Calculated properties

1. Pd5Ag4Zn (space group P4/mmm), (110) surface, 6.0 Å film: r2SCAN+D3(BJ)-ATM (remark: doubtful: it includes the strain energy of another functional's geometry) surface energy γ 1.61 J m-2
2. SnVS4(1 1 0) slab (space group No. 74), 4.9 Å thin film: r2SCAN+rVV10 (remark: doubtful: it includes the strain energy of another functional's geometry) surface energy γ 0.40 J m-2
3. Ga4NP2As(0 1 0) slab (space group No. 8), 5.6 Å thin film: DFT (LDA) (remark: doubtful: it includes the strain energy of another functional's geometry) surface energy γ 0.93 J m-2
4. pyrite-type GeN2(0 0 1) slab, 4.7 Å thin film: hybrid DFT (HSE06) surface energy γ 1.75 J m-2
5. ThPtAl (space group P-62m), (10-10) surface, 12.5 Å film: hybrid DFT (HSE06) (remark: doubtful: it includes the strain energy of another functional's geometry) surface energy γ 1.62 J m-2
6. InMg2NaSe4(1 0 0) slab (space group No. 121), 15.6 Å thin film: PBEsol+D3 (remark: doubtful: it includes the strain energy of another functional's geometry) surface energy γ 0.80 J m-2
7. Ru5NbSi4(1 1 0) slab (space group No. 123), 8.2 Å thin film: optB88-vdW (remark: doubtful: it includes the strain energy of another functional's geometry) surface energy γ 2.03 J m-2
8. YZrZn2 (space group Fm-3m), (110) surface, 4.8 Å film: DFT-PBEsol surface energy γ 1.25 J m-2